Simulation summary

## Ba2OI2 (space group Ibam)
r²SCAN+rVV10 results
Ba 5p orbital occupancy per atom: 6.0
occupied Ba 5p band centre relative to the VBM: -11.16 eV
O 2p orbital occupancy per atom: 5.4
occupied O 2p band centre relative to the VBM: -0.54 eV
I 5p orbital occupancy per atom: 5.7
occupied I 5p band centre relative to the VBM: -1.58 eV

## V2MnCoIr2Ga2 (space group P-4m2)
r2SCAN meta-GGA results
colour parameter L*: 76
colour parameter a*: -1
CIELAB b*: -3
metric chroma C*ab: 4

## C18H16Cl2N4Pd (space group P-1)
r²SCAN+rVV10 results
ΔE(VB1–VB2): 0.15 eV

## La2MgNbO6 (space group R-3)
r2SCAN meta-GGA results
nearest-neighbour bond length d(Nb–O): 2.04 Å
nearest-neighbour bond length d(Mg–O): 2.07 Å
nearest-neighbour bond length d(La–O): 2.40 Å

## C15 erbium dialuminide
r2SCAN meta-GGA results
density of states at the Fermi level: 0.63 per eV per atom

## LaNiGa2Al4 (space group P4/mmm)
r2SCAN meta-GGA results
σ_abs/V for a small spherical nanoparticle in water at λ = 400–700 nm: 11 μm²/μm³
σ_abs/V for a small spherical nanoparticle in water at λ = 700–1350 nm: 5.2 μm²/μm³

## cobalt(III) phosphate (space group P2_1/c)
r²SCAN+U shifted to the HSE06 gap results
photon energy hν at the 1 per micron onset of direct absorption: 3.01 eV
calculated absorption edge offset above Eg: 0.01 eV
photon energy hν at the 10 per micron onset of direct absorption: 3.36 eV
direct absorption coefficient at 589 nm: 0.00 per μm
theoretical maximum power conversion efficiency of a 0.5 μm thick solar cell from direct absorption: 4.4 %

## La4TiO4Se4 (space group C2/m)
HSE06 hybrid DFT results
calculated minimum vertical gap between the valence and conduction bands: 1.51 eV
calculated band gap with SOC: 1.43 eV

## tetratitanium heptoxide (space group C2/m)
r²SCAN+U results
density-of-states mass of conduction electrons: 3.4 m_0
effective density of states in the conduction band at 300 K: 1.6e+20 cm^-3
gap to the next-higher conduction band in the same spin channel: 0.11 eV
hole effective mass: 7.2 m_0
hole density-of-states effective mass: 14 m_0
effective density of states in the valence band at 300 K: 1.3e+21 cm^-3

## C12H9FN2O (space group Cc)
r²SCAN+rVV10 results
atomic volume: 9.8 Å³ per atom

## Nb2MoRu (space group P4/mmm)
r2SCAN meta-GGA results
σ_abs/V for a small spherical nanoparticle in water at λ = 400–700 nm: 9.4 μm²/μm³
σ_abs/V for a small spherical nanoparticle in water at λ = 700–1350 nm: 2.3 μm²/μm³

## Ca2Fe3O8 (space group P-1)
r²SCAN+U results
C44: 30.7 GPa
C55: 52.8 GPa
C66: 62.5 GPa
C14: 14.2 GPa
C15: -5.9 GPa
C16: 22.3 GPa